Simulation summary

4H-SiC (space group P6_3mc), substitutional Ca impurity at the Si site (Ca_Si), 4H polytype, quasicubic silicon site, -2 charge state | HSE06 hybrid DFT (remark: from a small supercell, whose images affect the defect strongly) | d(Ca–C) for the 3 closest C atoms: 2.20 Å | Ca–C bond-stretching force constant (3 nearest C neighbours): 10.6 eV/Å² | interatomic distance r(Ca–C) to the 4th closest C atom: 2.24 Å | Ca–C stretching force constant for the 4th nearest C atom: 9.2 eV/Å²